Simulation summary

Formula	System	Method	Remark	Result
clean 2×1 Si(001) with all top-layer sites occupied by germanium	reaction Si (second layer) + Ge (top layer) → Si (top layer) + Ge (second layer) (direct exchange between the top two layers; the two bonded atoms swap places directly, with no adatom or vacancy to help), 2.36 nm² slab cell	HSE06-D3(BJ)//r2SCAN+rVV10	not checked against measurements	activation energy (largest minimum-to-saddle rise) 1.91 eV; activation energy of the reverse step, largest rise from a minimum to a saddle 1.58 eV
α-cristobalite SiO2(101) with 4.9 single silanols per nm²	reaction O-GaEt2* + H → O-GaEt(CH2CH2)* + H2 (hydrogen abstraction by a radical; following O-H* + GaEt3 → O-GaEt2* + C2H6; the grafted Ga is bonded to one O and one OH of the surface), 1.63 nm² cell	HSE06-D3(BJ)//r2SCAN+rVV10	not checked against measurements	E_act (adsorbed reactants → TS) 0.19 eV; ΔE_TS (vs. separated reactants) 0.22 eV; E(TS) − E(adsorbed products) 0.45 eV; maximum rise in energy from any state to a later one on the full reaction and desorption profile 0.22 eV
otherwise clean (110)-oriented InP surface	reaction C2H5* + H* → C2H6(g) (recombinative desorption) at two top atoms that face each other across a trough (In-C2H5 and P-H), 1.47 nm² slab cell	r2SCAN+rVV10	this method missed its lab check on barriers	barrier height 0.98 eV; reverse activation barrier measured from the adsorbed final state 1.76 eV
bare Si(100), with buckled dimers (p(2×2))	reaction ZrCp(NMe2)3 → Zr(C5H5)(NMe2)2* + NMe2* (dissociative adsorption), 1.18 nm² cell	HSE06-D3(BJ)//r2SCAN+rVV10	r2SCAN+rVV10 missed its lab check on barriers; crowded by its periodic images	E_act (adsorbed reactants → TS) 0.40 eV; ΔE_TS (vs. separated reactants) -3.43 eV; reverse activation energy 0.89 eV
fluorinated hexagonal wurtzite (P6_3mc) ZnO(10-10) with 11.9 F/nm²	ligand transfer F* + Ga(NMe2)3 → NMe2* + GaF(NMe2)2, which hands NMe2 to a top Zn atom (originally bonded to 4 F and 1 O), lateral cell area of 1.34 nm²	RPBE//r2SCAN+rVV10	r2SCAN+rVV10 missed its lab check on barriers; a higher saddle may lie on the way; its electronic state is in doubt; the path was followed in a higher electronic state; the surface is metastable, as it has a lower form	E_TS − E_IS 2.10 eV; ΔE_TS (relative to the separated reactants) 2.04 eV; reverse reaction barrier with the products still adsorbed 1.21 eV
iodine-passivated Ge(100)-2×1 surface with one iodine atom on each dimer atom	etch step (*Ge)2(*GeI)GeI + HI(g) → (*Ge)(*GeI)GeI2 + *GeH (HI breaking the Ge-Ge back bond), periodic slab with a lateral area of 1.28 nm²	RPBE//r2SCAN+rVV10	r2SCAN+rVV10 missed its lab check on barriers; a higher saddle may lie on the way; a lower path may exist	E_act (adsorbed reactants → TS) 2.88 eV; ΔE_TS vs. isolated reactants 3.00 eV; reverse activation energy 1.03 eV; effective barrier (largest energy rise from an earlier to a later state along the pathway) 3.00 eV
adsorbate-free anatase TiO2(101)	reaction N2H4 → NHNH2* + H* (dissociative adsorption), periodic cell with a 1.16 nm² cross section	HSE06-D3(BJ)//r2SCAN+rVV10	r2SCAN+rVV10 missed its lab check on barriers; a higher saddle may lie on the way	E_act (adsorbed reactants → TS) 1.24 eV; ΔE_TS (vs. separated reactants) -0.18 eV; reverse activation energy 0.27 eV
otherwise H-terminated 3C-SiC(001)-(2×1) surface	reaction H(g) + CH3* → CH4(g) (abstraction by a radical) at a surface Si atom, H adsorbed on a neighbouring Si atom, 1.52 nm² slab cell	RPBE//r2SCAN+rVV10	r2SCAN+rVV10 missed its lab check on barriers; a higher saddle may lie on the way; the surface has already gained unpaired spins	barrier height referenced to the adsorbed state 1.19 eV
clean AlN(11-20)	reaction AlCl3(g) → AlCl2* + Cl* (dissociative adsorption; AlCl2 goes to the N atom and Cl to the Al atom) at two bonded surface atoms (bare Al and bare N), 1.07 nm² cell	rev-vdW-DF2//r2SCAN+rVV10	r2SCAN+rVV10 missed its lab check on barriers	E_act (adsorbed reactants → TS) 2.71 eV; ΔE_TS (vs. separated reactants) -0.84 eV; reverse reaction barrier, measured from an intermediate 2.64 eV
hydroxylated bixbyite In2O3(111) (3.4 bridging OH nm⁻²)	etch step *In + *OH + HF(g) + NH3(g) → *In-F + H2O(g) + NH3(g) (HF turning OH into H2O, with NH3 as the proton's relay), periodic slab with a lateral area of 1.78 nm²	rev-vdW-DF2//r2SCAN+rVV10	not checked against measurements; a higher saddle may lie on the way; the barrier may be largely the molecule's release from another site; the saddle covers only a later part of the step	E_act (adsorbed reactants → TS) 0.22 eV; ΔE_TS vs. isolated reactants -1.61 eV
a-Hf2Si2O5N2	reaction Hf-O + H2 → Hf-H + H-O of one molecule with one Hf-O bond, at one 2.33 Å bond taken as typical, where the attacked hafnium bonds to 5 O and 2 N and the departing oxygen to 1 Si and 2 Hf, making angles of 87° and 108° with the bond	PBE0-D3(BJ) on r2SCAN+rVV10 geometries	barely checked against measurements; a learned potential made the glass; probably about 0.2 eV too low, to judge by coupled cluster on molecules; the search is unsure in glasses with a metal; includes the molecule's move from another atom, where it may react more easily; the attacked bond doesn't fully break	ΔE‡ relative to the molecule's lowest minimum beside the bond 1.37 eV
hydroxylated α-Al2O3(0001), with 15.3 bridging OH per nm²	reaction O-H* + Pt(MeCp)Me3 → O-Pt(MeCp)Me2* + CH4 (first ligand exchange), periodic cell with a 1.37 nm² cross section	HSE06-D3(BJ)//r2SCAN+rVV10	r2SCAN+rVV10 missed its lab check on barriers	E_act (adsorbed reactants → TS) 2.27 eV; ΔE_TS (vs. separated reactants) 1.37 eV; E(TS) − E(adsorbed products) 2.03 eV; maximum rise in energy from any state to a later one on the full reaction and desorption profile 2.27 eV
otherwise clean (110)-oriented AlSb surface	reaction Cl* + H* → HCl(g) (recombinative desorption) at two top atoms that face each other across a trough (Al-Cl and Sb-H), 1.61 nm² slab cell	rev-vdW-DF2//r2SCAN+rVV10	r2SCAN+rVV10 missed its lab check on barriers; a lower path may exist; no saddle was found	barrier height 1.24 eV
bare rutile SnO2(110)	etch step CF4(g) → CF3 (on 1 O) + F (on 1 Sn) (CF4 breaking its C-F bond), 1.29 nm² cell	r2SCAN+rVV10	not checked against measurements; sensitive to the slab's thickness	E_act (adsorbed reactants → TS) 1.84 eV; ΔE_TS vs. isolated reactants 1.36 eV; reverse activation energy 3.40 eV; effective barrier (largest energy rise from an earlier to a later state along the pathway) 1.84 eV
β-Si3N4(0001) surface with 6.0 NH2/nm² and 6.0 NH/nm²	reaction N-H* + AlMeCl2 → N-AlCl2* + CH4 (first ligand exchange), periodic cell with a 1.50 nm² cross section	r2SCAN+rVV10	this method missed its lab check on barriers	E_act (adsorbed reactants → TS) 1.57 eV; ΔE_TS (vs. separated reactants) -0.53 eV; E(TS) − E(adsorbed products) 0.99 eV
unpassivated Co(0001) surface	reaction AlMe* → Al* + Me* (further dissociation; following AlMe3 → AlMe2* + Me* and then AlMe2* → AlMe* + Me*; the grafted Al is bonded to three Co of the surface), 0.84 nm² slab cell	r2SCAN+rVV10	not checked against measurements	barrier height 1.30 eV; reverse activation energy 0.46 eV